DFT results

Q: What does TASK on r2SCAN+rVV10 geometries give for a short-circuited TiN(001)/PbZr0.5Ti0.5O3(001)/TiN(001) heterostructure with PbZr0.5Ti0.5O3 in the tetragonal P4mm phase (16 cation planes thick, ending in (Zr,Ti)O2 below and PbO above, ordered alloy, rock-salt TiN strained to fit the film, abrupt single-domain model) (remark: not checked against measurements; the electrode is strained by up to 5.5%; sensitive to spin; carriers spilled into the film in r2SCAN+rVV10, so barriers and fields reflect a pinned band edge, not the interface; electrons in the film probably pin an interface's barrier; such voltages were far off in lab checks, mostly with the wrong sign)?
A: The built-in voltage (ΦBn,top − ΦBn,bottom)/q at D = 0 is 0.16 V.

Task: estimate the RPBE on r2SCAN+rVV10 geometries result for a shorted FeCAP made of (001)-oriented Pca21 Hf0.5Zr0.5O2 and Pd(110) electrodes (8 cation planes thick, ordered alloy, fcc Pd strained to fit the film, abrupt single-domain model, polarization counted from cubic fluorite, polarized from bottom to top, with one O moved from the film's outermost layer into the electrode at the top interface, one per 79 Å², neutral cell) (remark: the same calculation in r2SCAN+rVV10 missed its lab check; an electrode reconstructed; the defect may be spread over several sites).
Answer: O transfer energy from the film into the electrode 3.24 eV

Q: What does HSE06 give for an O vacancy near the HfO2/Ga-terminated GaAs(001) interface (0.4 Å into the amorphous HfO2 from interface 2, the lower cation-terminated (001) face of GaAs against HfO2, at a site bonded to 2 Ga + 1 Hf) (remark: one site in one model)?
A: The net spin magnetic moment in charge state 0 is 0.00 μ_B and the closest Ga–Ga distance across the vacancy at charge 0 is 2.75 angstrom.

Task: estimate the HSE06 ΔSCF result for a Ga atom (bonded to 3 N at 1.91 to 1.93 Å and 1 F at 1.91 Å; bonded to the added F; 1.1 Å into the GaN from the interface at the Ga face (0001) of GaN) at an O vacancy with added 2 F (charge 0; 0.7 Å into the amorphous Al2O3 from the interface at the Ga face (0001) of GaN) in a stack of GaN(0001)–Al2O3 interface structure (remark: atoms' shifts narrowly missed their lab check; one small model of the interface; the glass has partly ordered).
Answer: Ga 2p BE shift (reference: mean line position inside defect-free GaN) 0.56 eV